A surface Ru atom (bonded to 9 Ru, and to S of the adsorbate; 1.2 Å below the adsorbate-free surface's top heavy atom) beside intact adsorbed EtSH on Ru(0001) with one hcp-bound O atom per four top-layer Ru atoms (2×2 periodicity) (coverage 0.99 per nm²) was studied in r2SCAN on r2SCAN+rVV10 geometries, where its Bader charge of Ru (ground state) equals 0.04 e and its Bader charge of Ru (with the core hole, counting its charge) equals -0.25 e.